Relaxed structures from a DFT study of Si on Ga's site near the interface of amorphous SiO2 on amorphous InGaZnO4

They can include metastable forms and reference structures, such as a clean host or a free molecule. Learned potentials proposed many of the starting structures, and made any amorphous part.

A periodic cell (Ga19In20O150Si36Zn20, charge +1), relaxed in r2SCAN:
245
Lattice="11 0 0 0 11 0 0 0 26.3236" pbc="T T T"
O 6.87 4.57 0.022
O 4.693 10.364 0.008
O 7.527 9.94 0.088
O 9.661 0.572 0.246
O 6.702 1.882 0.403
O 1.461 7.648 0.375
O 4.639 3.744 0.544
Zn 8.814 2.178 0.613
O 1.985 10.536 0.611
Zn 0.426 5.851 0.657
Ga 6.223 0.154 0.754
O 2.26 2.452 0.785
In 5.305 5.791 0.863
O 9.522 6.195 1.031
O 6.452 7.526 1.12
O 9.899 9.132 1.121
Ga 0.774 9.211 1.192
In 8.388 7.648 1.816
Zn 3.021 3.867 2.002
O 9.046 3.27 2.171
O 1.045 4.73 2.193
In 2.108 0.963 2.352
O 6.201 10.659 2.493
O 4.389 5.324 2.687
Ga 10.736 3.497 2.826
O 3.034 8.211 2.765
Zn 4.691 9.359 2.897
O 1.011 9.967 2.937
O 0.348 1.789 3.081
O 6.033 2.747 3.156
O 3.654 10.947 3.231
Zn 7.904 2.441 3.465
O 3.076 2.624 3.526
O 0.553 7.583 3.464
O 8.281 8.494 3.663
Si 1.781 8.705 3.675
Ga 5.65 4.419 3.787
O 7.099 5.555 3.905
Zn 3.939 6.824 3.889
Zn 7.57 10.272 3.859
In 5.103 1.127 4.061
Zn 0.905 5.692 4.052
O 8.65 0.831 4.226
O 5.271 8.158 4.403
O 10.464 4.366 4.513
In 10.712 0.656 4.723
In 9.997 8.071 4.858
O 2.551 6.05 4.97
Zn 6.919 7.294 4.962
O 2.195 8.885 5.238
Ga 2.652 2.271 5.276
O 6.334 10.864 5.294
O 1.696 0.741 5.444
In 8.492 4.829 5.379
O 4.865 4.559 5.458
O 7.335 3.086 5.572
O 10.455 9.845 5.704
O 8.627 6.853 5.841
O 4.351 1.886 5.935
Zn 5.266 9.316 6.025
O 0.226 6.83 6.115
In 7.971 1.176 6.385
O 10.111 1.842 6.372
O 1.943 3.602 6.4
Ga 3.298 4.977 6.382
Zn 10.948 3.597 6.478
Ga 1.926 7.472 6.456
Ga 5.711 3.456 6.753
O 6.326 7.92 7.045
In 2.013 10.489 7.083
O 9.496 4.717 7.312
O 4.152 10.123 7.34
O 3.159 6.468 7.427
O 6.183 1.768 7.626
Ga 10.078 6.537 7.563
Zn 10.092 9.79 7.63
O 8.209 10.496 7.614
Ga 4.543 0.89 7.691
O 6.654 4.872 7.668
O 4.078 3.905 7.922
O 1.62 8.607 7.988
Ga 7.602 8.8 8.021
O 2.789 1.24 8.219
O 9.311 8.07 8.261
Zn 10.389 1.589 8.411
Ga 2.441 3.016 8.448
Zn 5.7 6.582 8.4
O 0.393 10.943 8.431
O 8.537 2.19 8.503
Ga 8 3.995 8.637
O 0.584 3.199 8.779
O 0.455 6.085 8.79
Ga 6.895 1.415 9.408
In 2.327 7.013 9.363
O 4.388 7.652 9.513
O 5.088 0.609 9.639
Ga 10.812 4.628 9.701
O 6.928 9.011 9.729
O 6.659 3.253 9.933
Zn 4.894 4.105 9.864
O 8.974 4.942 9.919
In 4.863 9.566 9.962
Zn 0.965 9.715 9.978
O 3.178 3.043 10.247
O 6.261 6.042 10.431
O 3.47 5.576 10.564
O 2.869 10.12 10.777
O 10.339 10.401 10.827
O 7.671 0.674 10.907
In 3.125 1.134 10.954
O 1.372 8.039 11.027
In 8.425 9.638 11.02
Ga 7.929 5.846 11.222
Ga 4.771 6.705 11.34
O 9.758 2.566 11.412
O 0.546 4.978 11.354
Zn 2.381 4.276 11.524
O 8.952 7.313 11.674
Ga 10.572 0.952 11.829
In 7.724 2.648 11.833
O 1.272 1.649 11.942
O 4.791 8.51 12.041
O 5.686 2.523 12.344
In 0.145 6.93 12.317
Zn 10.546 3.875 12.634
O 7.61 4.647 12.59
In 2.687 8.963 12.74
O 7.604 9.475 12.93
O 3.584 1.112 13.037
O 4.568 5.729 13.078
O 9.909 0.084 13.384
O 2.193 6.892 13.353
Si 5.085 1.54 13.523
O 2.45 4.19 13.458
O 5.912 0.138 13.626
O 10.226 5.545 13.645
Zn 8.521 7.864 13.595
Ga 5.761 9.2 13.561
O 10.42 8.421 13.655
O 1.359 10.213 13.744
Zn 7.89 0.219 13.804
In 5.954 4.215 13.905
Si 3.107 5.645 13.889
In 1.895 2.052 13.979
O 8.196 2.12 14.023
O 10.842 2.698 14.134
Si 10.823 9.919 14.118
O 6.586 7.714 14.393
O 4.056 9.223 14.501
O 5.074 2.528 14.775
Si 9.454 2.571 14.976
Si 9.747 5.481 15.188
O 8.628 6.671 15.4
O 9.082 4.052 15.529
O 3.399 5.68 15.48
O 6.356 5.273 15.557
Si 6.967 6.72 15.628
O 10.339 10.044 15.677
O 2.088 2.047 15.958
O 0.018 5.719 16.136
Si 4.026 9.709 16.07
O 9.711 1.569 16.213
O 5.36 10.606 16.243
O 7.873 10.791 16.423
O 2.719 10.544 16.489
Si 9.482 0.024 16.631
O 4.376 3.758 17.045
Si 3.564 5.13 17.004
O 6.62 7.408 17.044
Si 2.446 1.03 17.127
O 4.193 8.481 17.091
Si 6.487 0.203 17.212
O 6.293 1.8 17.369
O 2.067 4.944 17.619
Si 0.557 5.519 17.634
Si 4.946 2.546 17.918
Si 5.226 7.513 17.87
O 3.768 1.437 17.996
O 4.414 6.128 17.966
O 1.236 0.96 18.199
O 9.894 10.77 18.162
O 0.555 7.001 18.292
O 10.561 4.558 18.486
O 6.441 10.541 18.691
Si 10.887 0.726 19.025
O 10.031 2.079 19.279
O 5.699 8.092 19.319
O 5.358 3.116 19.39
O 2.586 8.123 19.606
Si 1.15 7.379 19.729
Si 10.318 3.585 19.754
Si 5.839 9.624 19.871
O 4.32 9.995 20.319
O 0.244 0.037 20.434
O 3.115 3.978 20.416
O 0.154 8.389 20.508
Si 4.702 3.868 20.641
O 1.359 6.024 20.578
O 0.644 3.502 20.663
O 9.123 4.137 20.728
O 5.213 5.399 20.84
Si 3.31 8.86 20.861
Si 1.771 4.551 21.072
O 6.71 9.796 21.218
Si 0.584 9.737 21.308
O 2.154 9.616 21.704
O 4.03 7.702 21.759
O 5 3.057 22.008
Si 4.977 6.429 22.06
Si 8.84 3.968 22.311
O 6.448 6.951 22.438
O 7.583 2.994 22.55
O 1.913 4.655 22.675
O 10.781 9.833 22.691
Si 6.693 10.37 22.747
O 8.869 8.009 22.807
O 6.042 0.846 22.856
Si 6.122 2.444 22.983
O 10.187 3.47 23.057
O 8.503 5.394 23.078
O 8.268 10.571 23.124
Si 7.821 6.87 23.234
O 4.335 5.591 23.326
Si 9.392 9.448 23.36
O 5.965 9.376 23.772
Si 2.88 5.088 23.871
O 5.791 2.912 24.507
Si 10.56 3.494 24.637
O 2.263 6.413 24.614
O 7.546 6.964 24.85
O 0.724 2.42 24.938
O 2.927 3.793 24.858
O 2.994 1.009 25.038
O 2.827 9.15 24.959
O 9.67 9.358 24.953
O 10.874 4.993 25.249
O 9.113 3.229 25.362
Si 2.256 2.428 25.483
Si 2.699 7.633 25.573
In 6.053 8.465 25.558
In 8.692 5.316 25.678
Si 3.147 10.552 25.758
Si 5.957 3.215 26.084
O 4.22 7.272 26.082
Si 9.178 10.111 26.294

A periodic cell (Ga19In20O150Si36Zn20, charge +1), relaxed in r2SCAN:
245
Lattice="11 0 0 0 11 0 0 0 26.3236" pbc="T T T"
O 6.825 4.596 0.047
O 7.525 10.039 0.045
Si 9.224 10.084 0.131
O 9.728 0.554 0.447
O 6.68 1.93 0.426
O 4.586 3.754 0.532
O 1.593 7.428 0.457
Zn 8.807 2.149 0.568
Ga 6.236 0.186 0.704
O 2.127 2.49 0.7
Zn 0.392 5.832 0.666
In 5.288 5.842 0.899
O 2.19 10.344 0.877
O 9.478 6.042 1.076
O 6.419 7.603 1.206
O 9.712 9.09 1.298
In 8.422 7.598 1.825
Zn 3.06 3.804 1.949
Ga 1.529 8.557 2.017
In 1.838 0.978 2.1
O 9.079 3.23 2.156
O 1.105 4.665 2.2
O 3.269 8.175 2.486
O 6.089 10.747 2.487
O 4.361 5.301 2.705
Zn 4.88 9.186 2.737
Ga 10.721 3.564 2.848
O 0.365 7.487 3.076
O 6.035 2.777 3.165
O 0.419 1.9 3.284
O 3.152 2.295 3.345
O 1.174 10.123 3.289
Zn 7.903 2.474 3.434
O 8.214 8.474 3.71
O 3.692 10.64 3.705
Ga 5.653 4.463 3.78
Zn 3.839 6.922 3.827
Zn 7.535 10.245 3.836
O 7.103 5.576 3.924
Zn 0.938 5.806 3.918
In 5.167 1.112 4.035
O 8.592 0.833 4.203
O 5.285 8.133 4.428
Si 2.343 10.186 4.435
O 10.461 4.447 4.504
In 10.105 8.097 4.64
In 10.616 0.615 4.689
O 2.54 6.102 4.96
Zn 6.973 7.336 4.976
Ga 2.678 2.212 5.141
O 6.349 10.859 5.316
O 1.854 0.488 5.401
O 4.824 4.481 5.436
In 8.51 4.868 5.352
O 2.517 9.003 5.497
O 7.361 3.108 5.582
O 10.534 9.812 5.66
O 8.743 6.89 5.813
O 4.322 1.805 5.885
O 0.278 6.944 6.024
Zn 5.263 9.3 6.026
O 1.933 3.531 6.187
Ga 3.258 4.942 6.33
In 7.962 1.186 6.377
O 10.182 1.808 6.352
Zn 10.95 3.609 6.395
Ga 1.977 7.466 6.438
Ga 5.741 3.498 6.743
O 6.363 7.92 7.046
O 9.513 4.725 7.286
O 3.157 6.412 7.42
Ga 10.073 6.591 7.428
In 2.101 10.427 7.396
O 4.273 10.112 7.503
O 6.18 1.816 7.611
Zn 10.126 9.761 7.564
O 8.26 10.507 7.574
Ga 4.566 0.935 7.674
O 6.644 4.895 7.673
O 4.032 3.876 7.896
Ga 7.637 8.82 8.004
O 1.616 8.539 8.055
O 2.797 1.26 8.171
O 9.335 8.081 8.266
Zn 10.39 1.597 8.401
Zn 5.719 6.609 8.408
O 8.539 2.205 8.466
Ga 2.45 3.015 8.502
O 0.367 10.926 8.48
Ga 8.017 4.017 8.615
O 0.604 3.222 8.724
O 0.456 6.097 8.692
Ga 6.882 1.454 9.412
In 2.327 6.961 9.366
O 4.381 7.647 9.514
Ga 10.817 4.675 9.633
O 5.078 0.674 9.656
O 6.923 9.054 9.697
O 6.669 3.281 9.928
Zn 4.899 4.11 9.868
O 8.985 4.933 9.914
In 4.847 9.593 9.857
Zn 0.916 9.673 10.072
O 3.186 3.022 10.269
O 6.282 6.071 10.429
O 3.501 5.553 10.562
O 2.861 10.129 10.736
O 7.671 0.693 10.884
O 10.326 10.398 10.882
In 3.166 1.127 11.026
O 1.395 8.006 11.046
In 8.398 9.663 11.018
Ga 7.945 5.843 11.218
O 0.555 4.984 11.303
Ga 4.786 6.726 11.332
O 9.768 2.543 11.415
Zn 2.381 4.277 11.53
O 8.964 7.309 11.675
Ga 10.589 0.948 11.881
In 7.735 2.636 11.85
O 1.293 1.645 11.973
O 4.791 8.524 12.035
O 5.689 2.512 12.345
In 0.149 6.923 12.332
Zn 10.562 3.87 12.6
O 7.619 4.641 12.582
In 2.712 8.941 12.749
O 7.613 9.486 12.934
O 3.6 1.103 13.093
O 4.578 5.735 13.072
O 9.924 0.08 13.432
O 2.201 6.882 13.366
Si 5.109 1.543 13.548
O 2.464 4.189 13.46
O 5.934 0.142 13.65
O 10.245 5.523 13.635
Zn 8.525 7.866 13.586
Ga 5.77 9.201 13.559
O 10.424 8.408 13.673
O 1.372 10.183 13.735
Zn 7.907 0.203 13.884
In 5.968 4.23 13.904
Si 3.126 5.643 13.897
In 1.909 2.073 14.014
O 8.213 2.118 14.029
O 10.854 2.704 14.121
Si 10.841 9.901 14.141
O 6.601 7.711 14.384
O 4.074 9.214 14.51
O 5.104 2.546 14.787
Si 9.475 2.571 14.978
Si 9.768 5.478 15.183
O 8.645 6.666 15.385
O 9.105 4.051 15.534
O 3.429 5.669 15.483
O 6.373 5.276 15.56
Si 6.987 6.723 15.625
O 10.373 10.029 15.705
O 2.077 2.041 15.994
O 0.041 5.732 16.123
Si 4.045 9.704 16.08
O 9.743 1.562 16.207
O 5.38 10.602 16.242
O 7.894 10.802 16.405
O 2.735 10.539 16.491
Si 9.508 0.021 16.642
Si 3.585 5.134 17.016
O 6.646 7.418 17.038
O 4.377 3.75 17.062
O 4.217 8.481 17.105
Si 6.505 0.199 17.214
Si 2.452 1.014 17.152
O 6.303 1.795 17.368
O 2.082 4.976 17.621
Si 0.566 5.537 17.63
Si 4.957 2.537 17.929
Si 5.258 7.515 17.88
O 3.781 1.425 18.007
O 4.452 6.126 17.966
O 1.248 0.922 18.23
O 9.894 10.769 18.177
O 0.546 7.017 18.292
O 10.569 4.558 18.458
O 6.464 10.531 18.686
Si 10.889 0.715 19.055
O 10.037 2.078 19.271
O 5.741 8.088 19.325
O 5.376 3.099 19.398
O 2.589 8.122 19.606
Si 10.323 3.59 19.733
Si 1.146 7.39 19.732
Si 5.872 9.622 19.884
O 4.347 9.974 20.327
O 3.136 4.013 20.382
O 0.227 0.034 20.472
O 0.158 8.394 20.526
O 0.66 3.497 20.623
Si 4.715 3.863 20.643
O 1.346 6.023 20.561
O 9.127 4.161 20.695
O 5.269 5.378 20.846
Si 3.324 8.846 20.865
Si 1.778 4.552 21.04
O 6.754 9.823 21.216
Si 0.589 9.733 21.347
O 4.039 7.671 21.747
O 2.171 9.611 21.705
O 4.963 3.027 22.007
Si 5 6.409 22.063
Si 8.82 4.004 22.277
O 7.544 3.055 22.51
O 6.457 6.955 22.463
O 1.908 4.63 22.641
O 10.818 9.816 22.747
Si 6.748 10.385 22.756
O 6.081 0.857 22.871
O 8.881 8.044 22.896
Si 6.114 2.456 22.98
O 10.158 3.471 23.011
O 8.517 5.423 23.066
O 8.318 10.602 23.139
O 4.345 5.537 23.296
Si 7.829 6.894 23.269
Si 9.429 9.479 23.457
Si 2.892 5.027 23.836
O 6.022 9.369 23.758
O 5.79 2.929 24.508
Si 10.523 3.461 24.59
O 2.281 6.335 24.598
O 0.676 2.356 24.831
O 2.933 3.68 24.765
O 7.545 6.947 24.886
O 2.793 9.076 25.039
O 9.699 9.423 25.044
O 2.892 0.888 25.124
O 10.855 4.93 25.248
O 9.069 3.183 25.308
Si 2.195 2.363 25.398
Si 2.733 7.53 25.587
In 6.1 8.497 25.57
In 8.674 5.274 25.677
Si 3.145 10.446 25.862
O 4.305 7.21 25.966
Si 5.921 3.245 26.086
O 4.743 10.33 26.297

A periodic cell (Ga19In20O150Si36Zn20, charge +1), relaxed in HSE06:
245
Lattice="11 0 0 0 11 0 0 0 26.3236" pbc="T T T"
O 7.537 9.892 0.126
Si 9.21 10.007 0.095
O 6.699 1.858 0.426
O 9.65 0.453 0.493
O 4.635 3.71 0.523
Zn 8.843 2.115 0.607
Zn 0.38 5.638 0.623
O 1.509 7.444 0.565
Ga 6.254 0.123 0.742
O 2.201 2.477 0.705
O 2.219 10.512 0.806
In 5.334 5.749 0.858
O 9.45 6.037 0.886
O 9.828 8.945 1.204
O 6.428 7.551 1.307
Ga 0.565 8.497 1.802
Zn 3.045 3.805 1.978
In 8.48 7.391 1.97
In 2.015 0.967 2.21
O 9.063 3.179 2.2
O 1.05 4.607 2.195
O 6.085 10.626 2.498
Zn 5.346 8.765 2.605
O 4.44 5.265 2.68
O 3.363 8.31 2.737
Ga 10.739 3.422 2.864
O 10.865 7.236 3.03
O 0.356 1.713 3.145
O 1.121 9.697 3.101
O 6.013 2.648 3.206
O 3.106 2.451 3.439
Zn 7.894 2.379 3.476
O 3.418 10.818 3.482
O 8.196 8.466 3.689
Si 2.636 9.415 3.693
Ga 5.691 4.357 3.788
O 7.157 5.482 3.895
Zn 3.927 6.783 3.87
Zn 7.543 10.251 3.899
In 5.065 0.997 4.048
Zn 0.82 5.743 3.965
O 8.633 0.787 4.288
O 10.481 4.293 4.53
O 5.358 8.011 4.455
In 10.033 8.101 4.743
In 10.701 0.625 4.792
O 2.504 6.04 4.878
Zn 6.986 7.22 5.072
Ga 2.646 2.197 5.223
O 2.609 8.95 5.256
O 6.278 10.802 5.3
O 4.848 4.511 5.43
In 8.557 4.78 5.354
O 1.666 0.706 5.524
O 7.346 3.09 5.585
O 10.535 9.79 5.684
O 8.744 6.806 5.81
O 4.327 1.798 5.89
O 0.295 6.905 5.976
Zn 5.238 9.248 6.047
O 1.963 3.564 6.312
Ga 3.264 4.957 6.318
Ga 2.007 7.511 6.32
In 7.969 1.197 6.419
O 10.101 1.819 6.411
Zn 10.975 3.561 6.501
Ga 5.726 3.494 6.757
O 6.389 7.917 7.069
In 2.056 10.495 7.162
O 9.527 4.72 7.297
O 3.172 6.461 7.338
Ga 10.109 6.565 7.421
O 4.236 10.11 7.476
O 8.284 10.49 7.543
O 6.172 1.804 7.619
Zn 10.161 9.745 7.598
Ga 4.549 0.919 7.668
O 6.657 4.887 7.667
O 4.059 3.89 7.891
O 1.649 8.59 7.87
Ga 7.654 8.832 8.021
O 2.8 1.245 8.201
O 9.34 8.055 8.221
Zn 10.371 1.569 8.448
Ga 2.441 3.008 8.44
Zn 5.745 6.616 8.427
O 8.514 2.21 8.518
O 0.4 10.917 8.484
Ga 8.007 4.021 8.631
O 0.586 3.223 8.736
O 0.482 6.101 8.676
In 2.325 7.048 9.275
Ga 6.839 1.496 9.436
O 4.368 7.69 9.49
Ga 10.819 4.692 9.629
O 5.065 0.68 9.661
O 6.926 9.118 9.693
Zn 4.854 4.117 9.837
In 4.821 9.623 9.836
O 6.639 3.32 9.937
O 8.984 4.955 9.907
Zn 0.93 9.774 10.085
O 3.144 3.051 10.241
O 6.289 6.142 10.417
O 3.492 5.605 10.51
O 2.869 10.164 10.786
O 7.641 0.753 10.906
O 10.297 10.468 10.885
In 3.142 1.167 11.012
O 1.37 8.045 10.98
In 8.371 9.756 11.021
Ga 7.944 5.876 11.203
O 0.534 5.026 11.298
Ga 4.768 6.757 11.304
O 9.763 2.578 11.45
Zn 2.372 4.345 11.486
O 8.97 7.325 11.674
Ga 10.58 0.988 11.921
In 7.738 2.687 11.853
O 1.288 1.655 11.995
O 4.777 8.539 12.033
In 0.133 6.971 12.296
O 5.707 2.553 12.353
Zn 10.569 3.916 12.615
O 7.6 4.683 12.566
In 2.708 8.971 12.736
O 7.596 9.522 12.918
O 4.561 5.757 13.048
O 3.603 1.179 13.072
O 2.199 6.92 13.331
O 2.447 4.231 13.425
O 9.922 0.096 13.454
Si 5.113 1.585 13.542
Ga 5.76 9.231 13.544
O 10.261 5.57 13.645
Zn 8.517 7.899 13.568
O 5.921 0.178 13.656
O 10.413 8.431 13.671
O 1.365 10.173 13.743
Zn 7.894 0.238 13.882
In 5.954 4.271 13.883
Si 3.111 5.677 13.869
In 1.923 2.136 14.005
O 8.226 2.145 14.024
O 10.861 2.732 14.127
Si 10.837 9.914 14.154
O 6.609 7.762 14.393
O 4.074 9.262 14.5
O 5.108 2.591 14.775
Si 9.48 2.596 14.974
Si 9.764 5.508 15.181
O 8.639 6.687 15.383
O 9.109 4.076 15.526
O 6.359 5.319 15.528
O 3.401 5.682 15.459
Si 6.986 6.754 15.615
O 10.362 10.048 15.717
O 2.072 2.042 15.978
O 0.016 5.755 16.147
Si 4.044 9.734 16.07
O 9.741 1.588 16.204
O 5.375 10.629 16.262
O 7.889 10.84 16.425
O 2.735 10.556 16.501
Si 9.503 0.053 16.646
Si 3.568 5.153 16.991
O 6.641 7.426 17.037
Si 2.442 1.032 17.145
O 4.368 3.776 17.058
O 4.215 8.495 17.073
Si 6.5 0.229 17.228
O 6.286 1.82 17.394
O 2.071 4.983 17.605
Si 0.563 5.558 17.638
Si 4.934 2.562 17.93
O 4.427 6.152 17.937
Si 5.245 7.531 17.854
O 3.761 1.453 18.004
O 1.243 0.947 18.23
O 9.886 10.817 18.184
O 0.573 7.041 18.29
O 10.57 4.601 18.5
O 6.468 10.556 18.698
Si 10.89 0.748 19.059
O 10.058 2.118 19.301
O 5.714 8.108 19.301
O 5.327 3.119 19.407
O 2.604 8.174 19.602
Si 1.178 7.418 19.721
Si 10.309 3.633 19.765
Si 5.874 9.628 19.872
O 4.365 10.006 20.346
O 0.221 0.05 20.472
O 3.079 3.936 20.474
O 1.412 6.057 20.545
O 0.177 8.406 20.514
O 0.606 3.574 20.705
Si 4.667 3.845 20.668
O 9.091 4.181 20.721
O 5.158 5.38 20.853
Si 3.33 8.886 20.867
Si 1.76 4.594 21.096
O 6.77 9.782 21.2
Si 0.593 9.746 21.333
O 2.171 9.648 21.701
O 4.034 7.712 21.754
O 4.981 3.022 22.022
Si 4.956 6.425 22.061
Si 8.81 3.973 22.298
O 6.453 6.905 22.398
O 7.549 3.013 22.526
O 1.875 4.758 22.692
O 10.808 9.782 22.728
Si 6.752 10.345 22.732
O 6.083 0.814 22.831
O 8.867 7.991 22.902
Si 6.117 2.407 22.973
O 10.144 3.424 23.017
O 8.485 5.381 23.141
O 8.319 10.563 23.122
O 4.315 5.609 23.338
Si 7.777 6.875 23.266
Si 9.421 9.435 23.425
O 6.056 9.321 23.743
Si 2.873 5.08 23.896
O 5.807 2.846 24.508
Si 10.56 3.388 24.582
O 0.734 2.316 24.831
O 2.939 3.708 24.769
O 2.297 6.342 24.759
O 7.444 6.923 24.871
O 9.69 9.375 25.015
O 3.009 0.93 25.051
O 2.79 9.079 25.104
O 10.878 4.874 25.189
O 9.127 3.11 25.328
Si 2.257 2.357 25.41
In 8.664 5.211 25.536
In 6.059 8.479 25.57
Si 2.7 7.573 25.727
Si 3.179 10.501 25.851
Si 5.95 3.169 26.077
O 4.269 7.25 26.151
O 4.796 10.304 26.242
O 6.86 4.53 26.32

A periodic cell (Ga19In20O150Si36Zn20, charge +1), relaxed in HSE06:
245
Lattice="11 0 0 0 11 0 0 0 26.3236" pbc="T T T"
Si 9.306 10.045 0.104
O 7.619 9.901 0.176
O 6.726 1.866 0.425
O 9.718 0.509 0.473
O 4.661 3.714 0.543
O 1.537 7.43 0.521
Zn 8.859 2.142 0.612
Zn 0.453 5.68 0.551
Ga 6.297 0.127 0.741
O 2.187 2.457 0.715
In 5.393 5.745 0.883
O 9.528 6.014 0.864
O 2.211 10.426 0.852
O 10.009 9.017 1.189
O 6.572 7.518 1.275
In 8.715 7.484 1.911
Ga 0.823 8.573 1.901
Zn 3.023 3.795 1.969
In 1.956 0.946 2.22
O 9.042 3.239 2.186
O 1.059 4.675 2.193
O 6.158 10.682 2.507
O 4.37 5.316 2.663
Zn 5.921 8.723 2.71
Ga 10.714 3.521 2.852
O 2.576 8.235 2.885
O 10.8 7.365 3.054
O 0.375 1.851 3.18
O 5.965 2.693 3.221
O 0.935 10.037 3.246
O 3.124 2.4 3.423
Zn 7.847 2.477 3.458
O 3.436 10.722 3.483
O 8.053 8.523 3.591
Zn 3.728 6.88 3.72
Ga 5.591 4.392 3.803
O 7.045 5.516 3.941
Zn 0.78 5.846 3.935
Si 2.408 9.539 3.854
In 5.029 0.998 4.02
Zn 7.619 10.371 3.952
O 8.629 0.921 4.302
O 5.193 8.043 4.35
O 10.427 4.41 4.509
In 10.706 0.658 4.747
In 9.909 8.157 4.771
O 2.433 6.109 4.912
Zn 6.814 7.193 5.099
Ga 2.625 2.207 5.215
O 6.246 10.804 5.278
O 4.778 4.534 5.448
In 8.503 4.846 5.354
O 2.485 9.058 5.408
O 1.661 0.702 5.521
O 7.311 3.149 5.607
O 10.307 9.876 5.69
O 8.626 6.876 5.795
O 4.305 1.804 5.885
O 0.204 7.007 6.019
Zn 5.163 9.307 6
O 1.927 3.585 6.273
Ga 3.196 4.997 6.307
In 7.991 1.287 6.435
O 10.121 1.873 6.393
Zn 10.946 3.633 6.447
Ga 1.923 7.546 6.396
Ga 5.682 3.529 6.764
O 6.295 7.947 7.016
In 2.026 10.526 7.209
O 9.493 4.783 7.285
O 3.079 6.467 7.375
Ga 10.054 6.62 7.464
O 4.216 10.132 7.491
O 6.147 1.844 7.616
Zn 10.058 9.84 7.62
O 8.169 10.568 7.59
Ga 4.532 0.946 7.662
O 6.614 4.928 7.681
O 4.022 3.921 7.902
O 1.611 8.631 7.982
Ga 7.564 8.875 7.976
O 2.781 1.274 8.209
O 9.256 8.117 8.206
Zn 10.382 1.649 8.428
Zn 5.714 6.632 8.442
O 8.506 2.255 8.493
Ga 2.43 3.036 8.464
O 0.348 10.966 8.477
Ga 7.97 4.051 8.635
O 0.584 3.278 8.736
O 0.419 6.163 8.719
In 2.301 7.044 9.325
Ga 6.828 1.495 9.415
O 4.352 7.681 9.494
Ga 10.795 4.72 9.643
O 5.051 0.691 9.652
O 6.872 9.092 9.674
In 4.779 9.629 9.8
O 6.628 3.32 9.935
Zn 4.842 4.119 9.854
O 8.96 4.962 9.912
Zn 0.913 9.739 10.048
O 3.136 3.052 10.261
O 6.27 6.133 10.438
O 3.471 5.606 10.535
O 2.85 10.159 10.757
O 7.643 0.741 10.87
O 10.283 10.42 10.878
In 3.13 1.158 11.008
O 1.366 8.04 11.028
In 8.343 9.729 10.986
Ga 7.927 5.869 11.223
O 0.52 5.018 11.311
Ga 4.755 6.753 11.325
O 9.755 2.552 11.443
Zn 2.357 4.336 11.507
O 8.959 7.314 11.681
In 7.73 2.666 11.845
Ga 10.568 0.952 11.9
O 1.273 1.631 11.99
O 4.751 8.528 12.044
O 5.704 2.531 12.35
In 0.125 6.955 12.326
Zn 10.554 3.89 12.617
O 7.595 4.659 12.572
In 2.693 8.954 12.74
O 7.577 9.513 12.892
O 3.595 1.163 13.067
O 4.554 5.74 13.059
O 9.915 0.077 13.448
O 2.44 4.212 13.441
O 2.191 6.899 13.354
Si 5.105 1.569 13.54
Ga 5.747 9.22 13.545
Zn 8.507 7.905 13.568
O 5.912 0.163 13.665
O 10.249 5.546 13.652
O 10.404 8.417 13.69
O 1.359 10.164 13.745
Zn 7.889 0.221 13.868
In 5.952 4.253 13.889
Si 3.107 5.657 13.885
In 1.909 2.109 14.002
O 8.22 2.127 14.023
O 10.853 2.715 14.133
Si 10.832 9.904 14.158
O 6.618 7.76 14.397
O 4.069 9.241 14.511
O 5.1 2.577 14.773
Si 9.471 2.579 14.978
Si 9.758 5.489 15.191
O 8.64 6.673 15.395
O 9.099 4.059 15.532
O 6.356 5.313 15.527
O 3.407 5.663 15.471
Si 6.989 6.745 15.619
O 10.369 10.044 15.722
O 2.084 2.023 15.973
Si 4.045 9.71 16.081
O 9.73 1.575 16.211
O 0.018 5.732 16.151
O 5.379 10.6 16.272
O 7.893 10.812 16.434
O 2.737 10.536 16.508
Si 9.504 0.038 16.654
Si 3.578 5.133 17.001
O 6.642 7.416 17.04
Si 2.449 1.017 17.143
O 4.381 3.757 17.064
O 4.212 8.473 17.087
Si 6.504 0.203 17.235
O 6.293 1.796 17.39
O 2.08 4.961 17.611
Si 0.572 5.536 17.64
Si 4.944 2.539 17.931
O 4.437 6.13 17.949
Si 5.249 7.513 17.863
O 3.768 1.435 18.004
O 1.247 0.941 18.223
O 9.894 10.801 18.19
O 0.583 7.016 18.296
O 10.582 4.576 18.501
O 6.474 10.538 18.708
Si 10.903 0.732 19.061
O 10.068 2.097 19.312
O 5.727 8.087 19.309
O 5.344 3.092 19.408
O 2.619 8.135 19.612
Si 1.184 7.395 19.729
Si 10.327 3.612 19.77
Si 5.884 9.607 19.881
O 4.373 9.976 20.354
O 0.254 0.036 20.468
O 3.104 3.952 20.456
O 0.188 8.397 20.511
O 1.4 6.041 20.57
O 0.632 3.55 20.703
Si 4.689 3.83 20.664
O 9.108 4.167 20.718
O 5.211 5.355 20.854
Si 3.347 8.849 20.875
Si 1.779 4.577 21.097
O 6.775 9.765 21.213
Si 0.617 9.732 21.331
O 2.191 9.613 21.708
O 4.056 7.674 21.761
O 4.981 2.998 22.019
Si 4.995 6.397 22.063
Si 8.824 3.962 22.293
O 6.482 6.904 22.404
O 7.55 3.021 22.527
O 1.918 4.719 22.695
O 10.835 9.783 22.726
Si 6.777 10.341 22.74
O 6.101 0.807 22.84
O 8.896 7.997 22.901
Si 6.124 2.401 22.975
O 10.155 3.395 23.003
O 8.521 5.378 23.129
O 8.348 10.572 23.102
O 4.366 5.56 23.333
Si 7.814 6.872 23.261
Si 9.447 9.444 23.42
O 6.105 9.324 23.775
Si 2.925 5.033 23.895
O 5.809 2.838 24.51
Si 10.586 3.376 24.564
O 0.752 2.293 24.816
O 2.972 3.66 24.774
O 2.377 6.301 24.761
O 7.492 6.917 24.867
O 9.716 9.401 25.007
O 3.008 0.886 25.111
O 2.845 9.053 25.111
O 10.922 4.863 25.151
O 9.153 3.117 25.321
Si 2.263 2.326 25.42
In 8.698 5.207 25.532
In 6.129 8.475 25.596
Si 2.753 7.543 25.726
Si 3.2 10.456 25.898
Si 5.965 3.171 26.076
O 4.319 7.252 26.198
O 6.884 4.527 26.305
O 4.825 10.293 26.282
